crystal & symmetry & system & theory & remark & formation enthalpy [eV] \\
\hline
PdNi2Ge2Si & #99 & V_Pd[0] defect, 24-atom cell, chemical potentials of the pure elements & r²SCAN & - & 1.33 \\
BaAuAl6 & #123 & V_Al[0] defect (5-fold site), 32-atom cell, chemical potentials of the pure elements & r2SCAN+SOC & - & 1.51 \\
CsCuF3 & #140 & V_F[0] defect (6-fold site), 30-atom cell, chemical potentials of the pure elements & r2SCAN+SOC & doubtful: it includes the strain energy of another functional's geometry & 3.31 \\
TiPdNiGa & #216 & V_Pd[0] defect, 32-atom cell, chemical potentials of the pure elements & PBEsol & - & 1.16 \\
ZrTi2AgN & #123 & V_Ti[0] defect, 30-atom cell, chemical potentials of the pure elements & PBEsol & - & 2.43 \\
Hf4PdCu & P4/mmm & neutral H interstitial, 54-atom cell, from the pure elements & HSE06 & doubtful: it includes the strain energy of another functional's geometry & -0.76 \\
CdHg2S3 & #8 & V_Hg[0] defect, 30-atom cell, chemical potentials of the pure elements & HSE06 & doubtful: it includes the strain energy of another functional's geometry & 3.56 \\
ZrAuZn4 & P6/mmm & neutral Zn vacancy, 36-atom cell, from the pure elements & r²SCAN & - & 0.43 \\
Cu5Si2S7 & #5 & N_i[0] defect, 28-atom cell, chemical potentials of the pure elements & optB88-vdW & doubtful: it includes the strain energy of another functional's geometry & 2.00 \\
ScZnCrO4 & #74 & V_Zn[0] defect, 28-atom cell, chemical potentials of the pure elements & HSE06 & doubtful: it includes the strain energy of another functional's geometry & 6.33 \\
ordered Sc0.5Al0.5N & #6 & V_N[0] defect (site 1 of 8), 32-atom cell, chemical potentials of the pure elements & SevenNet-l3i5+D3(BJ) (machine-learned potential) & - & 5.09 \\
AgCu3In & #2 & V_Cu[0] defect (site 1 of 4), 30-atom cell, chemical potentials of the pure elements & rev-vdW-DF2 & doubtful: it includes the strain energy of another functional's geometry & 0.51 \\
Y6Si2SbTe3 & #2 & V_Si[0] defect, 36-atom cell, chemical potentials of the pure elements & BEEF-vdW & doubtful: it includes the strain energy of another functional's geometry & 2.53 \\
cesium strontium fluoride (CsSrF3) & #127 & V_Sr[0] defect, 30-atom cell, chemical potentials of the pure elements & r2SCAN+D4 & doubtful: it includes the strain energy of another functional's geometry & 14.23 \\
LaYPd5Ga2 & #123 & La_Y[0] defect, 36-atom cell, chemical potentials of the pure elements & r2SCAN+rVV10+SOC & doubtful: it includes the strain energy of another functional's geometry & -0.09 \\
Sc4AuSeS2 & #10 & V_Sc[0] defect (next to 1 Au, 3 S and 2 Se), 32-atom cell, chemical potentials of the pure elements & mBEEF & doubtful: it includes the strain energy of another functional's geometry & 1.27 \\
Ti6Ge2Si & P31m & neutral Ti-on-Ge antisite, 54-atom cell, from the pure elements & r2SCAN+SOC & doubtful: it includes the strain energy of another functional's geometry & 3.31 \\
In4Al2N3P3 & #8 & V_N[0] defect (2-fold site), 36-atom cell, chemical potentials of the pure elements & r2SCAN+SOC & doubtful: it includes the strain energy of another functional's geometry & 2.49 \\
Mg2CdHg4Te7 & R3m & neutral Mg vacancy (site 2 of 2), 42-atom cell, from the pure elements & PET-OMAD-S (machine-learned potential) & - & 3.05 \\
SrZnSb2 & #129 & V_Sb[0] defect (8-fold site), 32-atom cell, chemical potentials of the pure elements & OFR2 & doubtful: it includes the strain energy of another functional's geometry & 1.37 \\
RhGaSe3 & - & neutral Ga vacancy in a sheet, 20-atom cell, from the pure elements & HSE06 & doubtful: it includes the strain energy of another functional's geometry & 3.74 \\
Ti2SbS & R3m & neutral O interstitial, 52-atom cell, from the pure elements & r²SCAN & - & -1.91 \\
Hf3CuZn8 & #8 & V_Zn[0] defect (site 4 of 4), 36-atom cell, chemical potentials of the pure elements & HSE06 & doubtful: it includes the strain energy of another functional's geometry & 0.89 \\
Hf2ZrIrAu2Al3 & #38 & V_Zr[0] defect, 36-atom cell, chemical potentials of the pure elements & PBEsol & - & 3.66 \\
Al2PAs & R-3m & neutral As-on-Al antisite (next to 6 As), 32-atom cell, from the pure elements & PBEsol & - & 0.81 \\
Y5BSe4 & #87 & Se_B[0] defect, 40-atom cell, chemical potentials of the pure elements & PET-MAD-S 1.6 (machine-learned potential) & - & -2.90 \\
Pd12Sn3Bi & #123 & Pd_i[0] defect, 32-atom cell, chemical potentials of the pure elements & TM & doubtful: it includes the strain energy of another functional's geometry & 4.10 \\
CoMoP2 & #194 & V_Co[0] defect, 32-atom cell, chemical potentials of the pure elements & HSE06 & doubtful: it includes the strain energy of another functional's geometry & 0.73 \\
Ga3Al3P4As2 & Cm & neutral Al vacancy (next to 3 As and 1 P), 36-atom cell, from the pure elements & LDA & doubtful: it includes the strain energy of another functional's geometry & 4.18 \\
ordered Ge0.5Si5.5C & #8 & V_Si[0] defect (site 11 of 11), 28-atom cell, chemical potentials of the pure elements & PBEsol & - & 2.38 \\
Mg6IrPd2 & #164 & V_Pd[0] defect, 36-atom cell, chemical potentials of the pure elements & MACE-MPA-0 (machine-learned potential) & - & 1.94 \\
Ta2W3 & #166 & V_W[0] defect (next to 4 Ta and 4 W), in the tantalum-rich limit, using a cell of 35 atoms & HSE06 & doubtful: it includes the strain energy of another functional's geometry & 4.46 \\